DFT results

With HSE, we obtain for Sr3Ca2SnS6 (Cmcm) a computed smallest direct gap of 1.25 eV.
Calculations on TaO(PO4) (P41) with r²SCAN yield a computed smallest direct gap of 4.42 eV.
Calculations on CaCO3 (R32) with HSE yield a computed smallest direct gap of 7.44 eV.
Calculations on RbTlCrO4 (Pnma) with HSE yield a computed smallest direct gap of 3.55 eV.
With HSE, we obtain for MgHgPO4 (P1) a computed smallest direct gap of 4.55 eV.
Calculations on Zn2Os(CN)6 (Immm) with r2SCAN+rVV10 yield a computed smallest direct gap of 3.76 eV.
Calculations on AgNO2 (Imm2) with HSE yield a computed smallest direct gap of 3.37 eV.
With HSE, we obtain for Cs2PoSe3 (Cm) a computed smallest direct gap of 2.41 eV.
Calculations on Mg2CdMoO6 (R3) with HSE yield a computed smallest direct gap of 3.69 eV.
Calculations on AuInO2 (P63/mmc) with HSE yield a computed smallest direct gap of 2.47 eV.
Calculations on NaLiBe2F6 (C2/c) with HSE yield a computed smallest direct gap of 10.18 eV.
With HSE, we obtain for ZnSnSb2 (I-42d) a computed smallest direct gap of 0.58 eV. In the lab, it shows a band gap of 0.4 eV (chalcopyrite).
Calculations on Na2(BF4)(BH4) (C2) with HSE yield a computed smallest direct gap of 7.87 eV.
With HSE, we obtain for CdSb2S3I2 (C2/m) a computed smallest direct gap of 1.93 eV.
With HSE, we obtain for Hg3(SCN)2 (C2/m) a computed smallest direct gap of 2.78 eV.
With HSE, we obtain for AlAsS4 (I-4) a computed smallest direct gap of 2.84 eV.
With HSE, we obtain for BeSiSb2 (P-4m2) a computed smallest direct gap of 0.89 eV and a computed Eg^SOC of 0.18 eV.
With HSE, we obtain for K2Zn2AlAs3 (Pm) a computed smallest direct gap of 1.26 eV.
Calculations on RbAc2CuTeSe3 (Cmcm) with HSE yield a computed smallest direct gap of 1.73 eV.
Calculations on Nd2Ti2O7 (P-1) (spin polarization neglected) with r²SCAN (remark: 4f levels left out) yield a computed smallest direct gap of 3.43 eV.
With HSE, we obtain for I2O5 (C2) a computed smallest direct gap of 4.24 eV.
With r2SCAN+D4, we obtain for PtHfSe2S2 (R-3m) a computed smallest direct gap of 1.48 eV.
With HSE, we obtain for Li3PO2S2 (P21/c) a computed smallest direct gap of 5.01 eV.
Calculations on BiGaO4 (Cmmm) with HSE yield a computed smallest direct gap of 0.84 eV.
Calculations on AlRh(BO3)2 (R-3) with r²SCAN yield a computed smallest direct gap of 2.60 eV.
Calculations on TlIClF (P21/m) with HSE yield a computed smallest direct gap of 3.23 eV.
With r2SCAN+rVV10, we obtain for Na2PdS2 (C2/m) a computed smallest direct gap of 1.55 eV.
Calculations on LiCe2N3 (Immm) with HSE yield a computed smallest direct gap of 1.16 eV.
Calculations on AgGaTe2 (I-42d) with HSE yield a computed smallest direct gap of 1.19 eV, a mass per unit volume of 5.82 g/cm3 and a formation energy with respect to competing phases of -62 meV per atom. Measurements on it find a band gap of 1.32 eV (chalcopyrite, 298 K, direct) and a density of 6.05 g/cm³ (chalcopyrite, X-ray).
Calculations on K2AuAs (Cmcm) with HSE yield a computed smallest direct gap of 1.56 eV and a mass per unit volume of 4.80 g/cm3.
Calculations on AuSiAs (Cc) with HSE yield a computed smallest direct gap of 0.80 eV.
Calculations on MgZn5O6 (Cm) with HSE yield a computed smallest direct gap of 2.81 eV.